DFT (PBEsol) run on SrMgPCl (P3m1) finished: hole effective mass (harmonic mean over directions) = 0.543 m0, shear modulus (VRH average) = 21.53 GPa, Hill-averaged Young's modulus = 55.72 GPa, elastic constant C11 = 86.94 GPa, elastic constant C12 = 23.68 GPa
r2SCAN+rVV10 run on Sc4HfTiCo6 (I4/mmm) (remark: doubtful) finished: near-Fermi-level density of states (DOS, window half-width ≈ 0.4 eV) = 0.385 states/eV per atom, spin polarisation near the Fermi level = 41.38 %, max. atomic spin moment ms = 1.180 μ_B
DFT (PBEsol) run on Nb2W2TiC5 (P3m1) finished: theoretical electronic band gap = 0.0 eV
DFT (PBEsol) run on EuMg2Ag (Cmcm) finished: ΔHf = -0.2 eV atom⁻¹
DFT (LDA) run on CaMo2O4 (I4_1/amd) finished: net magnetization = 0.0 μ_B/atom
hybrid DFT (HSE06) run on MgNi (P4/mmm) finished: lowest zone-center optical phonon frequency (negative if imaginary) = 270.1 cm^-1
DFT (LDA) run on Hg3Sb2I2 (P-1) finished: cell volume per atom = 31 Å³/atom
r2SCAN+D3(BJ) run on SrKTlO2 (C2/m) finished: cell volume per atom = 21 Å³/atom